gaseous SiH2(C2H4), name: (ethylene)dihydridosilicon; G0W0@ωB97X-D3(BJ)//ωB97X-D3(BJ); binding energy of occupied level 1, counted from the highest, with levels of like energy grouped: 9.4 eV; binding energy of occupied level 2, counted from the highest, with levels of like energy grouped: 10.8 eV; binding energy of occupied level 3, counted from the highest, with levels of like energy grouped: 12.7 eV; binding energy of occupied level 4, counted from the highest, with levels of like energy grouped: 13.1 eV; binding energy of occupied level 5, counted from the highest, with levels of like energy grouped: 14.7 eV; binding energy of occupied level 6, counted from the highest, with levels of like energy grouped: 15.8 eV
amorphous SiO2 with one OH group to six Si (modelled as Si36O75H6), reaction Si-OH + CH3OH → Si-OCH3 + H2O of one molecule with one Si-OH bond, at one 1.61 Å bond picked as typical, with the attacked Si bonded to 4 O, and the leaving O to 1 H and 1 Si at an angle of 123° to the bond; r2SCAN on r2SCAN+rVV10 geometries (remark: barely checked against measurements; the glass is a bond-switching model; other bonds change too; probably about 0.2 eV too low, to judge by coupled cluster on molecules; includes the molecule's move from another atom, where it may react more easily); E<sub>a</sub> (from the molecule's lowest state next to the bond): 1.73 eV
amorphous phase of In-Ga-Zn-O with 2:3:1 cation stoichiometry, In atom (bonded to 5 O; 4.00 Å from the defect) at an O vacancy (charge 0; the missing O was bonded to 2 In, 1 Ga and 1 Zn; nearest metals In at 1.9 Å, Ga at 2.2 Å, Zn at 2.4 Å, In at 2.8 Å and Ga at 3.5 Å); LAK on r2SCAN geometries (remark: such values missed their lab check, which had only other elements; a learned potential made the glass); ¹¹⁵In C_Q: 161 MHz
4H-silicon carbide, nearest-neighbor Cl<sub>C</sub>–Ga<sub>Si</sub> pair, 4H polytype, charge +1, spin 1/2, on the hexagonal site of C and the hexagonal site of Si, about Cs symmetry, nucleus: Si with 4 C at 1.87 to 1.90 Å, 3.15 Å from the atom with the most spin, mean of 2 alike; DD-PBE0 on HSE06 geometries; site spin magnetisation (Voronoi-cell integration): 0.014 electrons